Calculated properties

CsYCdBr6(11-20) surface in P312, t_film = 7.2 Å | DFT-PBEsol | electron affinity χ 3.3 eV
BaAg2SiSe2Te2(110) surface in Fmm2, t_film = 14.5 Å | DFT-HSE06 | electron affinity χ 3.6 eV
TlHfS2Cl(001) surface in P2_1/m, t_film = 8.4 Å | DFT-PBEsol | electron affinity χ 4.7 eV
K2LiScCl6(100) surface in I4/m, t_film = 6.9 Å | HISS | electron affinity χ 1.5 eV
Ta2RuNiSn2(110) surface in I-42d, t_film = 4.3 Å | DFT-HSE06 (remark: doubtful) | electron affinity χ 4.1 eV
Zr2Sn3Se10 in C2/m, two-dimensional structure, 2L | r²SCAN+D3(BJ) | electron affinity χ 5.3 eV
ordered Sr0.2Ca0.8S(010) surface in C2/m, t_film = 8.1 Å | DFT-HSE06 | electron affinity χ 1.8 eV
Tl2Pb2Se3(110) surface in C2/m, t_film = 4.1 Å | DFT-r2SCAN | electron affinity χ 3.4 eV